Within HSE06, Sb on Ge's site next to a vacancy of Ge in diamond-cubic Ge (Fd-3m) (at the measured lattice, charge -1, spin 1, about C3v symmetry, nucleus: Sb with 3 Ge at 2.66 Å, part of the defect, 3.36 Å from the atom with the most spin) (remark: the ground state is unsure; probably depends on the cell's size; the isotropic part lacks core polarization) is found to have a principal ¹²¹Sb hyperfine value (smallest in size) of -27.4 MHz, a principal ¹²¹Sb hyperfine value (middle in size) of -32.8 MHz and a principal ¹²¹Sb hyperfine value (largest in size) of -32.8 MHz.